Calculated properties

compound & space group & functional & result \\
\hline
tetragonal Al4Ga4Zn & No. 139 & DFT-r2SCAN & ΔEf 0.10 eV/atom \\
tetragonal Ga7IrSr2 & No. 115 & DFT-r2SCAN & strontium 4d density of states at the Fermi energy per eV per strontium atom 0.34; iridium 5d density of states at the Fermi energy per eV per iridium atom 0.91; gallium 4s density of states at the Fermi energy per eV per gallium atom 0.056; gallium 4p density of states at the Fermi energy per eV per gallium atom 0.28 \\
rhombohedral Al4C6Ti3 & No. 166 & DFT-r2SCAN & plasma energy 2.80 eV; square root of the mean-square Fermi velocity 4.42 ×10⁵ m/s; ρ·λ 30.2 ×10⁻¹⁶ Ω m²; ħω_p,min 0.67 eV; ωp,max 3.40 eV; best-axis ρλ 20.6 ×10⁻¹⁶ Ω m² \\
trigonal F6GaLiSi & No. 149 & DFT-r2SCAN & principal component of the electric field gradient at the lithium site 0.029 ×10²¹ V/m²; electric field gradient asymmetry η at the lithium nucleus 0.00; modulus of the lithium nuclear quadrupole coupling e²Qq/h 0.028 MHz; Li NQR frequency ν_NQR (highest line) 0.014 MHz; principal component of the electric field gradient at the gallium site -1.46 ×10²¹ V/m²; electric field gradient asymmetry η at the gallium nucleus 0.00 \\
orthorhombic B3BrO9Sr5 & No. 20 & DFT-r2SCAN & density-of-states mass of conduction electrons 0.51 mₑ; NC (300 K) 9.3e+18 cm^-3; energy offset of the second conduction band from the first 0.92 eV; effective mass of a hole (m*h) 3.2 mₑ; hole DOS effective mass 5.1 mₑ; VB effective density of states at room temperature 2.9e+20 cm^-3 \\
BaMgSi2 & Pnma & DFT-r2SCAN & volume per atom 24.7 Å³ per atom \\
orthorhombic CoZr3 & No. 63 & DFT-r2SCAN & maximum integrated spin magnetization within an atomic sphere 0.86 Bohr magnetons \\
monoclinic Mo2Ta5Ti5 & No. 12 & DFT-r2SCAN & absorptive part of the interband relative permittivity at 0.5 eV 147; absorptive part of the interband relative permittivity at 0.75 eV 82; absorptive part of the interband relative permittivity at 1 eV 51; absorptive part of the interband relative permittivity at 1.25 eV 31; absorptive part of the interband relative permittivity at 1.5 eV 23; absorptive part of the interband relative permittivity at 2 eV 14 \\
orthorhombic Nb5RhTa6 & No. 71 & DFT-r2SCAN & bandwidth of hyperbolic dispersion 0.00 eV; average interband ε₂ between 800 and 2500 nm 43 \\
triclinic Cl7FeTe & No. 1 & r2SCAN+U+rVV10 & VB effective density of states at room temperature 3.8e+20 cm^-3; splitting between the top valence band and the next same-spin band 0.02 eV; energy offset to the valence-band maximum of the other spin channel 0.02 eV \\
monoclinic AgBi2In6 & No. 14 & r2SCAN+rVV10 & Ag 4d PDOS per atom integrated over occupied states 9.8; mean energy of the filled silver 4d states measured from the Fermi level -5.25 eV; In 5s PDOS per atom integrated over occupied states 1.4; mean energy of the filled indium 5s states measured from the Fermi level -4.67 eV; In 5p PDOS per atom integrated over occupied states 1.7; mean energy of the filled indium 5p states measured from the Fermi level -3.56 eV \\
cubic AuGaSn & No. 216 & DFT-r2SCAN & calculated VBM–CBM gap 0.00 eV \\
tetragonal pentacopper silicide & No. 123 & DFT-r2SCAN & ΔEf 0.06 eV/atom \\
cubic Bi3Ir3O11 & No. 201 & DFT-r2SCAN & mean Bader effective charge QB of Bi 2.02 e; mean Bader effective charge QB of Ir 1.84 e; mean Bader effective charge QB of O -1.05 e \\
La5RuAg & C2/c & DFT-r2SCAN & mean Bader effective charge QB of La 0.71 e; mean Bader effective charge QB of Ru -1.95 e; mean Bader effective charge QB of Ag -1.58 e \\
hexagonal MgNi6P4 & No. 187 & DFT-r2SCAN & nearest-neighbour Ni–P distance 2.19 angstrom; nearest-neighbour Mg–P distance 2.70 angstrom \\
C16H32N4O8S2 & P-1 & r2SCAN+rVV10 & CBM effective mass 38.00 mₑ \\
tetragonal AmSbSc & No. 129 & r2SCAN+rVV10 & average interband ε₂ between 800 and 2500 nm 14 \\
rhombohedral Li4S8ScY3 & No. 166 & r2SCAN shifted to the HSE06 gap & calculated onset–gap separation (E_onset − E_gap) 0.89 eV; E_onset (direct absorption, α = 10/μm) 3.88 eV; direct absorption coefficient at 589 nm 0.00 per μm; limiting efficiency of a 0.5-micrometre-thick solar cell based on the direct absorption spectrum 1.3 % \\
orthorhombic Al5IrNiSr & No. 44 & DFT-r2SCAN & strontium 4d density of states at the Fermi energy per eV per strontium atom 0.35; nickel 3d density of states at the Fermi energy per eV per nickel atom 0.33; iridium 5d density of states at the Fermi energy per eV per iridium atom 0.43; aluminum 3p density of states at the Fermi energy per eV per aluminum atom 0.31 \\
orthorhombic Hf2NiPt5 & No. 55 & DFT-r2SCAN & calculated VBM–CBM gap 0.00 eV \\
orthorhombic Ga3In2Sr3 & No. 63 & DFT-r2SCAN & stiffness coefficient c11 77.4 GPa; stiffness coefficient c12 29.3 GPa; stiffness coefficient c13 22.0 GPa; stiffness coefficient c22 75.0 GPa; stiffness coefficient c23 19.7 GPa; stiffness coefficient c33 75.5 GPa \\
rhombohedral Al2Ca3Cu7 & No. 166 & DFT-r2SCAN & bulk modulus B0 80 GPa \\
monoclinic AgCl6Rb2Tl & No. 14 & r2SCAN+rVV10 & volume per atom 27.9 Å³ per atom \\